DFT results

A Si atom (bonded to 1 O at 1.71 Å, 3 N at 1.75 to 1.81 Å and 1 Se at 2.44 Å; bonded to the added Se; 2.0 Å into the amorphous Si3N4 from the interface) at an N dangling bond (backed by two Si) with Se in place of the N (charge -2; 3.7 Å into the amorphous Si3N4 from the interface) in a stack of Si3N4 capped with SiO2 was studied in HSE06 ΔSCF (remark: atoms' shifts narrowly missed their lab check; one small model of the interface; atoms move off their sites; the frozen core made Si's shifts 12% too large in test molecules), where its core-level Si 2p binding-energy shift (relative to the same atom without the defect) equals -1.90 eV.

Within PBEsol ΔSCF on HSE06 geometries, a Si atom (bonded to 1 H at 1.46 Å, 2 O at 1.62 to 1.65 Å and 1 N at 1.72 Å; bonded to the added H; 1.8 Å into the amorphous SiO2 from the interface at the Si face (0001) of 4H-SiC) at an O vacancy with added H (charge 0; spin moment 1 μB; 1.6 Å into the amorphous SiO2 from the interface at the Si face (0001) of 4H-SiC) in a stack of nitrided SiO2 film on the polar 4H-SiC surfaces (remark: atoms' shifts narrowly missed their lab check; one small model of the interface; the mean of any spin-split line; a lower structure may be missing; the frozen core made Si's shifts 12% too large in test molecules; includes this model's interface dipole) is found to have a core-level Si 2p binding-energy shift (relative to the mean line inside the 4H-SiC without the defect) of 1.15 eV.

Within HSE06 ΔSCF, a Si atom (bonded to 3 O at 1.65 to 1.67 Å and 1 Si at 2.44 Å; 1.3 Å from the defect's centre; 5.7 Å into the amorphous SiO2 from the interface) at an O vacancy (charge 0; 5.5 Å into the amorphous SiO2 from the interface) in a stack of SiO2 on GaN(1-100) (remark: atoms' shifts narrowly missed their lab check; one small model of the interface; the frozen core made Si's shifts 12% too large in test molecules) is found to have a core-level Si 2p binding-energy shift (relative to the same atom without the defect) of -0.50 eV.

Within HSE06 ΔSCF, a Si atom (bonded to 4 O at 1.61 to 1.66 Å; bonded to the added O; 1.7 Å into the amorphous SiO2 from the interface) at interstitial O (charge -2; 0.4 Å into the amorphous SiO2 from the interface) in a stack of a-Al2O3-coated a-SiO2 (remark: atoms' shifts narrowly missed their lab check; one small model of the interface; includes a wider rearrangement of the stack; atoms move off their sites; a lower structure may be missing; the frozen core made Si's shifts 12% too large in test molecules) is found to have a core-level Si 2p binding-energy shift (relative to the mean line inside the amorphous SiO2 without the defect) of -1.56 eV.

A Si atom (bonded to 4 O at 1.61 to 1.66 Å; 3.8 Å from the defect's centre; 0.8 Å into the amorphous SiO2 from the interface) at interstitial O (charge 0; 1.8 Å into the amorphous HfO2 from the interface) in a stack of amorphous HfO2 on amorphous SiO2 was studied in PBEsol ΔSCF on HSE06 geometries (remark: atoms' shifts narrowly missed their lab check; one small model of the interface; includes a wider rearrangement of the stack; atoms move off their sites; the frozen core made Si's shifts 12% too large in test molecules), where its core-level Si 2p binding-energy shift (relative to the mean line inside the amorphous SiO2 without the defect) equals 0.16 eV, its initial-state part of the Si 2p shift (relative to the mean line inside the amorphous SiO2 without the defect) equals 0.47 eV and its final-state (screening) part of the Si 2p shift (relative to the mean line inside the amorphous SiO2 without the defect) equals -0.31 eV.

A Si atom (bonded to 4 O at 1.55 to 1.66 Å; 1.6 Å from the defect's centre; 2.4 Å into the amorphous SiO2 from the interface) at an O dangling bond (backed by one Si) (charge -1; 1.5 Å into the amorphous SiO2 from the interface) in a stack of amorphous SiO2 on monolayer MoS2 was studied in PBEsol ΔSCF on HSE06+D3(BJ) geometries (remark: atoms' shifts narrowly missed their lab check; one small model of the interface; the frozen core made Si's shifts 12% too large in test molecules), where its core-level Si 2p binding-energy shift (relative to the mean line inside the amorphous SiO2 without the defect) equals -2.11 eV, its initial-state part of the Si 2p shift (relative to the mean line inside the amorphous SiO2 without the defect) equals -1.86 eV and its final-state (screening) part of the Si 2p shift (relative to the mean line inside the amorphous SiO2 without the defect) equals -0.25 eV.

A Si atom (bonded to 1 F at 1.62 Å, 1 O at 1.62 Å and 2 Si at 2.32 to 2.35 Å; bonded to the added F; 1.1 Å into the Si from the interface) at a regular Si-Si bond with added F (charge 0; spin moment 1 μB; 0.9 Å into the Si from the interface) in a stack of Si4O5N2-on-silicon system with (001) substrate orientation was studied in r2SCAN ΔSCF on HSE06 geometries (remark: atoms' shifts narrowly missed their lab check; one small model of the interface; the mean of any spin-split line; a bond of the stack has broken; the frozen core made Si's shifts 12% too large in test molecules), where its core-level Si 2p binding-energy shift (relative to the same atom without the defect) equals 0.90 eV.

Within r2SCAN ΔSCF, a complex of Ga substituting for Al and Si substituting for Al (Ga_Al–Si_Al) in α-alumina (space group R-3c) (charge +1, atom: Si with 6 O at 1.75 to 1.88 Å, part of the defect) (remark: such values missed their lab check; the frozen core may make Si's shifts 10 to 20% too large) is found to have a core-level Si 2p binding-energy shift (relative to Si on Al's site at charge +1) of -0.06 eV, an initial-state part of the Si 2p shift (relative to Si on Al's site at charge +1) of -0.06 eV and a final-state (screening) part of the Si 2p shift (relative to Si on Al's site at charge +1) of 0.00 eV.